magnesium cadmium sulfide MgCdS2 (R3m, no. 160), -1.5% (0001) biaxial strain | DFT-r2SCAN | E(ε) − E(0) 3.806 meV atom⁻¹ | mean biaxial stress (tension positive) -1.607 GPa
Ga2Se3 (digallium triselenide) (I41md, no. 109), +1.2% (001) biaxial strain | DFT-r2SCAN | E(ε) − E(0) 1.928 meV atom⁻¹ | mean biaxial stress (tension positive) 0.894 GPa